InGaAl4SbAs5 (space group Cm) by GAM => formation energy 0.10 eV/atom
YScN2 (space group Pmmm) by HSE (remark: doubtful: it includes the strain energy of another functional's geometry) => formation energy -1.95 eV/atom
CaRhSb2 (space group P4/nmm) by WC (remark: doubtful: it includes the strain energy of another functional's geometry) => formation energy -0.68 eV/atom
PtCu2Ag3 (space group Cm) by PET-OMAD-S (machine-learned potential) => formation energy 0.04 eV/atom
PtCuAl (space group F-43m) by GGA-PBEsol => formation energy -0.39 eV/atom
CoRh3Sb8 (space group P1) by GGA-PBEsol => formation energy -0.42 eV/atom
CaAg3Ga3 (space group P21/m) by HSE (remark: doubtful: it includes the strain energy of another functional's geometry) => formation energy -0.22 eV/atom
HfTi2Ru4Al (space group Pmmm) by LDA (remark: doubtful: it includes the strain energy of another functional's geometry) => formation energy -0.72 eV/atom
Mg8N4H3F (space group R-3m) by HSE => formation energy -0.87 eV/atom
Ti4SnC2P (space group P-6m2) by r²SCAN => formation energy -1.01 eV/atom
CsAsH2 (space group Cm) by WC (remark: doubtful: it includes the strain energy of another functional's geometry) => formation energy -0.32 eV/atom
padmaite (PdBiSe) by optB88-vdW => formation energy -0.34 eV/atom
K2HOCl (space group P21/m) by TM (remark: doubtful: it includes the strain energy of another functional's geometry) => formation energy -1.63 eV/atom
ZrSn2Se6 (space group R-3), two-dimensional (2D) nanosheet, 1 layer by rVV10 => formation energy -0.47 eV/atom
CuPtSb (space group Cmce) by MACE-MPA-0 (machine-learned potential) => formation energy -0.25 eV/atom
Ca2Cu8SbAs3 (space group Amm2) by PET-OMat-S (machine-learned potential) => formation energy -0.32 eV/atom
Pb3ZnSTe3 (space group Amm2) by PET-OMAD-S (machine-learned potential) => formation energy -0.35 eV/atom
BaAg2Al2 (space group I4/mmm) by GGA-PBEsol => formation energy -0.22 eV/atom
In8TeS2Se5 (space group Pm), two-dimensional (2D) nanosheet, 1 layer by rVV10 => formation energy -0.41 eV/atom
NbIr3 (space group P63/mmc) by GGA-PBEsol => formation energy -0.64 eV/atom
SnGePt2O8 (space group Immm) by BEEF-vdW => formation energy -1.01 eV/atom
MnHfAs2 (space group P-3m1) by mBEEF (remark: doubtful: it includes the strain energy of another functional's geometry) => formation energy -0.69 eV/atom
Zr4Ta2C5 (space group C2/m) by HSE => formation energy -0.97 eV/atom
TaNb10 (space group C2/m) by PET-MAD-S 1.6 (machine-learned potential) => formation energy 0.00 eV/atom